Computed values

D022 TaPd$_3$ (I4/mmm) (+1.2% uniaxial strain parallel to [100]) was studied in GGA-PBEsol (remark: without LO-TO splitting), where its highest optical phonon frequency at Γ equals 215 cm⁻¹.
Hf$_3$Ag (P4/mmm) was studied in r²SCAN (remark: without LO-TO splitting), where its highest optical phonon frequency at Γ equals 154 cm⁻¹.
LuScAs$_2$O$_8$ (I-4m2) (strained +1.5% in shear between [001] and [100]) was studied in GGA-PBEsol (remark: without LO-TO splitting), where its highest optical phonon frequency at Γ equals 884 cm⁻¹.
Within r²SCAN, SrPdNi (Imma) (remark: without LO-TO splitting) is found to have a highest optical phonon frequency at Γ of 196 cm⁻¹.